With PET-MAD-S 1.6 (machine-learned potential), we obtain for BaTiF6 in Fm-3m a formation energy of -3.9 eV/atom. Calculations on MgZnGe2As4 in I-4 with r2SCAN+SOC yield a formation energy of -0.3 eV/atom. With DFT-PBEsol, we obtain for alpha-Li2O (under uniaxial strain of +4.5% in the [111] direction) (remark: doubtful) a lattice thermal conductivity across the c axis at 300 K of 16.21 W/(m K). With DFT-r2SCAN, we obtain for CdMgSSe in Pmm2 (remark: without LO-TO splitting) a highest zone-center phonon of 331 cm-1. With DFT (LDA), we obtain for Co2AgSi2 in P4/mbm (remark: doubtful: it includes the strain energy of another functional's geometry) a formation energy of -0.4 eV/atom. Calculations on ordered GaAlTe1.5S1.5 in Cm with SCAN+rVV10 (remark: doubtful) yield a hole mass (harmonic mean over directions) of 0.486 m_e. Calculations on ordered NaMg0.5Zn0.5As in P-4m2 with DFT-r2SCAN yield a lattice constant a of 4.241 Å, a lattice constant c of 7.104 Å, a density of 3.711 g/cm³ and a mean distance to the nearest neighbour of 2.755 Å. With DFT (LDA), we obtain for ordered Sn0.5Ge1.5C in Cm (under 2 GPa) a density of states within about 0.2 eV of the Fermi level of 0.245 states/eV per atom. Calculations on SrCdAsI in R-3m (biaxially strained by +1% in the (0001) plane) with PET-OMat-S+D3(BJ) (machine-learned potential) yield a volume of 32 Å³/atom. Calculations on Ba6Sr2MgCa3 in Imm2 with DFT-PBEsol yield a lowest optical phonon at the zone centre (negative if imaginary) of 25.83 cm⁻¹. Calculations on AgInSn2 in P4/mmm (+2.25% shear strain between [100] and [001]) with TM yield a density of states within about 0.2 eV of the Fermi level of 0.392 states/eV per atom, a mean Fermi velocity of 9.607 10⁵ m/s, an energy relative to the unstrained cell of -0.409 meV/atom and a shear stress of 0.178 GPa. With DFT-HSE06, we obtain for Rb2HfCl6 in R-3 a calculated smallest direct gap of 5.548 eV.